First-principles data

## monoclinic C<sub>7</sub>H<sub>5</sub>BrO<sub>2</sub> [P2<sub>1</sub>, No. 4]
r2SCAN+D3(BJ) results
computed band-gap energy: 2.44 eV

## tetragonal Co2 Ga3 Pt1 [P4/mmm, No. 123]
PBEsol+DMFT results
largest lasting magnetic moment of any d shell in the paramagnetic regime: 0.118 μB
largest instantaneous d-shell moment m<sub>inst</sub>: 1.364 μB
quasiparticle mass enhancement: 1.290

## monoclinic Ba1 Bi4 Ca1 Sr2 Zn2 [Cm, No. 8], +3% equibiaxial strain in (001), other strain components zero
HSE06 hybrid DFT results
computed band-gap energy: 0.17 eV

## rhombohedral As2 Bi1 Ga4 N1 [R3m, No. 160]
DFT (PBEsol) results
average volume per atom: 21.7 Å^3/atom

## tetragonal Bi1 Ca1 Li1 [P4/nmm, No. 129]
PET-OMat-S (machine-learned potential) results
elastic stiffness c44: 25.36 GPa
Poisson's ratio ν<sub>H</sub> in the Hill approximation: 0.203
longitudinal wave velocity of the polycrystalline aggregate: 3.423 km/s
S-wave velocity of the polycrystalline material: 2.090 km/s
Debye temperature derived from elastic moduli: 229.3 K

## orthorhombic O6 Si2 Sn1 [C222, No. 21], -2.4% equibiaxial strain in (001)
mBJ results
electron effective mass m*: 0.84 mₑ

## orthorhombic Ni1 Pd1 Zn10 [Imm2, No. 44]
r2SCAN meta-GGA results
unit-cell edge length a: 8.143 angstrom
lattice parameter b: 8.517 angstrom
cell parameter along the c axis: 4.667 angstrom
mass density: 8.401 g cm⁻³
average nearest-neighbor distance: 2.599 angstrom

## cubic Ba1 In1 Ni4 O7 [F-43m, No. 216]
DFT (PBEsol) results
formation enthalpy: -1.17 eV per atom

## trigonal Mo1 Se1 Te1 [P-3m1, No. 164]
SevenNet-0 (machine-learned potential) results
remark: doubtful: it includes the strain energy of another functional's geometry
formation enthalpy: -0.51 eV per atom

## rhombohedral N9 Sb1 [R-3, No. 148]
r2SCAN+D3(BJ) results
average volume per atom: 14.0 Å^3/atom

## monoclinic Hf1 S2 Se2 Sn1 [Cm, No. 8]
rVV10 results
formation enthalpy: -0.89 eV per atom

## orthorhombic Cu5 Ta3 [Cmmm, No. 65]
DFT-LDA results
computed band-gap energy: 0.00 eV